With PBE0-D4//rev-vdW-DF2, we obtain for solid Mg(C2H12B2N)2(dme) (C2H12B2N has SMILES [BH3-][N+]([BH3-])(C)C) (molecular crystal, space group C2/c, 4 formula units per primitive cell) (remark: the same calculation in rev-vdW-DF2 missed its lab check on differences between like compounds; melting and decomposition are ignored; this method overstates metal-organics' vapor pressures, on average over tenfold) a log10(p_vap/Pa) at 25 °C of -2.2, a log10(p_vap/Pa) at 150 °C of 3.2, a log10(p_vap/Pa) at 200 °C of 4.6, a log10(p_vap/Pa) at 250 °C of 5.7 and a sublimation temperature at 1 Torr vapor pressure of 389 K.
Calculations on the reaction (O)2BCl* + H2O → (O)2B(OH)* + HCl (co-reactant's ligand exchange; following O-H* + BCl3 → O-BCl2* + HCl and then O-H* + O-BCl2* → (O)2BCl* + HCl; the grafted B is bonded to two O of the surface) on a-SiO2 surface with an areal OH density of 4.1 × 10¹⁴ cm⁻² (1.45 nm² cell) with r2SCAN+rVV10 (remark: not checked against measurements; one patch of a glass that a learned potential made) yield an adsorption energy prior to reaction (negative values indicate binding) of -0.54 eV, a ΔE_rxn (separated reactants → separated products) of -0.45 eV, a reaction energy at the best site found, after byproduct desorption and relative to the separated reactants of -0.77 eV, an energy change on going from infinitely separated reactants to surface-bound products, before any desorb of -0.79 eV and a volatile by-product desorption energy of 0.33 eV.
With a collision-limit estimate on PBE0-D3(BJ), we obtain for the gas-phase reaction [Ba(OMe)2]2 → 2 Ba(OMe)2 (remark: not checked against measurements) a log₁₀ of the upper-bound high-pressure-limit rate coefficient in s⁻¹ at 200 °C of -1.7, a log₁₀ of the upper-bound high-pressure-limit rate coefficient in s⁻¹ at 300 °C of 1.9 and a log₁₀ of the upper-bound high-pressure-limit rate coefficient in s⁻¹ at 400 °C of 4.5.
With ωB97M-V/SMD//B3LYP-D4, we obtain for the aqueous cleavage of the Ge-O bond of Ge(GeH3)(OH)2-OGeH3 (a cluster model of germanium's native oxide) by H2O2 (keeping its O-O bond) (3 further explicit waters, etchant at 1 mol/L, associative path) (remark: this method missed its lab check; the change with temperature is unreliable) a ΔG‡ at 80 °C (maximum rise in G from the reactants or any prior minimum) of 95.2 kJ/mol and a per-bond log10 TST rate (rate in s⁻¹) for 1 M etchant at T = 80 °C of -1.2.
With optB88-vdW//rev-vdW-DF2, we obtain for SiH3SiHSiH3 adsorbed on Si-terminated Mo3Si(110) precovered with 7.4 Br per nm² (1.35 nm² cell) (remark: the same calculation in rev-vdW-DF2 missed its lab check on clean surfaces; the layer rearranges into a higher form than its reference, and a lower one may exist; an adsorbate has partly split) a shift in adsorption energy vs. the clean surface (positive if weaker) of 2.50 eV.
With r2SCAN, we obtain for an Ag interstitial (Ag_{i}) in sapphire (alumina) (net spin 0 μB at charge +1 and 1 μB at charge 0) (remark: the same atoms are lower as another defect; one charge is never the lowest (negative U); this method missed its lab check) a donor level (+/0) above Ev of 6.11 eV and a donor level (+/0) below Ec of 1.04 eV.
With rev-vdW-DF2, we obtain for the reaction Ir(CH2CHCHCH2)(Cp)* → Ir(cyclo[CCHCHCHCH])(CH2CHCHCH2)* + H* on Ir(211) precovered with 5.5 H per nm² (1.82 nm² cell) (remark: this method missed its lab check on clean surfaces' barriers) an ETS − EIS, with the adsorbed reactant as initial state of 0.64 eV, an ETS − E(gas-phase reactant) of -2.68 eV and a difference in gas-referenced transition-state energy between the covered and clean surfaces (covered − clean) of 1.48 eV.
Calculations on intact adsorbed benzotriazole on bare W(110) surface (coverage 0.88 per nm²) with r2SCAN on r2SCAN+rVV10 geometries yield a WF after adsorption of 3.87 eV.
Calculations on the gas-phase ligand exchange NbF5 + SiCl(CH3)3 → NbClF4 + SiF(CH3)3 with CCSD(T)//ωB97X-D3(BJ) (remark: not checked against measurements) yield a H(products) − H(reactants) at 298 K of -14.9 kJ/mol.
With r2SCAN+rVV10 in VASP, we obtain for cluster of 4 Bi atoms on Al(111) (unreacted with the surface) (remark: this method missed its lab check) a total energy difference, heaped or upright configuration minus flat-lying configuration of 0.68 eV.
Calculations on the band of the B-H stretch of BH3 bonded to Si (the higher in wavenumber of 2 such; one mode per cell) at the reacting site after the step B2H6(g) → BH3* + BH3(g) (at two neighbouring top atoms (bare Si and bare Si)) on otherwise H-passivated (111) surface of Si (1.2 nm² cell) with r2SCAN+rVV10 (remark: not checked against measurements; the product may have lower forms) yield an IR band intensity per simulation cell (electric field along the surface normal) of 43 km/mol.
Calculations on an O atom (bonded to 2 In and 1 Zn at 1.94 to 2.04 Å) in amorphous In-Zn-O with In:Zn = 2:1 (defect-free, quenched sample 8) with r2SCAN with semicore states (remark: such values missed their lab check; a learned potential made the glass) yield a ¹⁷O quadrupolar coupling constant C_Q of 5.42 MHz.
Calculations on the Zr-O pair (Zr_{In}–O_{i}) in cubic indium oxide (charge 0, spin 1/2, on the In site with 6 O at a mean 2.19 Å, about C1 symmetry, nucleus: In with 6 O at 2.13 to 2.27 Å, 3.11 Å from the atom with the most spin) with DD-PBE0 on HSE06 geometries (remark: this charge is never the stable one) yield a CQ(¹¹⁵In) of 168 MHz and a net spin within the atom's Voronoi cell of -0.003 electrons.
With PBEsol on rescaled r2SCAN geometries, we obtain for an O interstitial (O_{i}) in zirconium carbide in Fm-3m, #225 (O takes a site of C and pushes that atom out, under 1 bar of O2, if no compound forms) (remark: not checked against measurements; beyond the dilute limit, so only a formal value) a base-10 logarithm of the solid solubility of oxygen at 100 °C in atoms per matrix atom of 10.8, a base-10 logarithm of the solid solubility of oxygen at 400 °C in atoms per matrix atom of 4.5 and a base-10 logarithm of the solid solubility of oxygen at 800 °C in atoms per matrix atom of 1.7.
With PBEsol on HSE06 geometries, we obtain for interstitial H (charge 0; spin moment 1 μB; at the interface; nearest its centre are H at 0.0 Å, Si at 1.5 Å and O at 2.4 Å) in a stack of Si4O5N2/Si(001) interface (remark: atoms' shifts narrowly missed their lab check; one small model of the interface; atoms move off their sites) a defect-induced Si 2p BE shift in the initial-state approximation (one atom, 3.0 Å from the defect center) of 0.39 eV, a defect-induced O 1s BE shift in the initial-state approximation (one atom, 3.0 Å from the defect center) of 0.02 eV, a defect-induced Si 2p BE shift in the initial-state approximation (one atom, 3.1 Å from the defect center) of 0.03 eV, an initial-state ΔBE(Si 2p) due to the defect (single atom, lower ΔBE of 2 site types 3.2 Å from defect center) of -0.26 eV, an initial-state contribution to the defect-induced Si 2p binding-energy shift ΔEB of an individual atom 3.2 Å from the defect center (algebraically higher of 2 distinct shifts at that distance) of 0.11 eV and a defect-induced O 1s XPS binding energy shift in the initial-state approximation, averaged over 2 atoms located 3.2 Å from the center of the defect of -0.01 eV.
With r2SCAN on r2SCAN+rVV10 geometries, we obtain for an F atom (bonded to Zr of the surface) of the adsorbed product of the step WF5* → WF4* + F* (earlier: WF6 dissociates at its bond to F) on bare monoclinic-phase ZrO2 (-111) substrate (coverage 0.75 per nm²) (remark: the product may have lower forms) an initial-state Bader charge of F (no core hole) of -0.72 e, a Bader charge on F in the core-hole state, including the charge of the hole of 0.01 e and a ΔN_Bader of the adsorbate (core-hole state minus ground state, overestimates charge transfer) of 0.20.
With r2SCAN, we obtain for an extra K atom in amorphous Ti42Si8N50 (relaxed from the largest voids, mean over sites) (remark: a learned potential made the glass) a net Bader charge on K in the relaxed resting position of 0.68 e, a Bader volume of K at its equilibrium site of 14.2 Å3, an on-site magnetic moment of potassium in its relaxed configuration of 0 μ_B and an equilibrium distance between K and the closest atom of 2.53 Å.
Calculations on the gas-phase silylation Ti(CH3CH(CH3)O)4 + Si2H6 → Ti(CH3CH(CH3)O)3(SiH3) + SiH3OCH(CH3)2 with ωB97M-V//ωB97X-D3(BJ) (remark: not checked against measurements) yield an enthalpy barrier at 298 K with respect to the free reactants on the singlet potential energy surface of 91.7 kJ/mol.
With LDA + Kubo-Greenwood on PBEsol geometries, we obtain for anti-site disordering in purple plague in Fm-3m, #225 (long-range order parameter 0.00, where 1 is ordered and 0 random, atoms at rest, averaged over directions) (remark: not checked against measurements; the lattice partly rebuilt itself on relaxing; a cell changed shape, which a film might not allow; not fully relaxed) a ρ0 of 76.5 uOhm cm.
Calculations on the dissociation of Al(Me-amd)(CH3)* into Al(Me-amd)* and CH3* on Al/Ru-terminated RuAl(110) (Me-amd: N,N'-dimethylacetamidinate) with rev-vdW-DF2 (remark: this method puts whole depositions too far uphill) yield a ΔE of reaction with adsorbates at infinite separation of 0.00 eV.
With r2SCAN ΔSCF on HSE06 geometries, we obtain for a Si atom (bonded to 1 H at 1.51 Å, 3 O at 1.66 to 1.76 Å and 1 N at 1.92 Å; bonded to the added H; 2.0 Å into the amorphous SiO2 from the interface at the Si face (0001) of 4H-SiC) at interstitial H (charge -1; 3.1 Å into the amorphous SiO2 from the interface at the Si face (0001) of 4H-SiC) in a stack of nitrided SiO2 on the polar faces of 4H-SiC (remark: atoms' shifts narrowly missed their lab check; one small model of the interface; the frozen core made Si's shifts 12% too large in test molecules) a Si 2p core-level shift relative to the same atom in the defect-free structure of -1.49 eV.
With DD-PBE0 on HSE06 geometries, we obtain for Y on Al's site in wurtzite AlN in P63mc (charge +1, spin 1/2, about Cs symmetry, nucleus: Al with 4 N at 1.86 to 1.90 Å, 5.27 Å from the atom with the most spin, mean of 2 alike) (remark: the isotropic part lacks core polarization) an isotropic component of the aluminum-27 hyperfine interaction of 2.42 MHz and a b(²⁷Al) = (A∥ − A_iso)/2 of 0.16 MHz.
With RPBE//r2SCAN+rVV10, we obtain for the etch reaction CuO(s) + 2 HCl(g) + 2 NH3(g) → CuCl2(NH3)2(g) + H2O(g) of bulk solid CuO in P21/c (remark: only r2SCAN+rVV10 has a lab check's verdict; r2SCAN+rVV10 distorts this crystal's cell) an overall energy of reaction per atom etched of -1.98 eV.
Calculations on vacancy-mediated Os diffusion in titanium silicon carbide in P6_3/mmc, #194 (on Si's site, paired with a vacancy of Si) with PBEsol on r2SCAN geometries (remark: the same calculation in r2SCAN missed its lab check; diffusion in real samples may be far faster) yield a Q with thermal equilibrium vacancies (relative to bulk Si) of 3.22 eV.